Calculated properties

compound	case	functional	remark	segregation energy from its most stable site in bulk Rh (negative if bound) [eV]
W diffusion along the Σ11 [1-10] symmetric tilt boundary with a (113) boundary plane in fcc Rh	-	DFT (PBEsol)	the same calculation in r2SCAN missed its lab check	-0.01
Pt interface diffusion at the Rh(111) ∥ α-quartz SiO2(0001) CSL interface (O-terminated)	matched at 13:4 surface cells, rotated by 13.9°, SiO2 strained by -1.5% and -1.5%	DFT (PBEsol)	the same calculation in r2SCAN missed its lab check; an idealized interface	-0.14